Calculated properties

Calculations on TaCl4⁻ formation through loss of neutral NH2 in DEA to gaseous TaCl4(NH2) with r²SCAN-D4//ωB97X-D3(BJ) (remark: not checked against measurements; a ground state's spin is unsure) yield a 0 K thermochemical threshold energy of 1.91 eV.